| formula | symmetry | system | theory | IP [eV] |
|---|---|---|---|---|
| Pb6S5Se(100) surface | C2/m | 6.4 Å film | HSE06 hybrid DFT | 4.69 |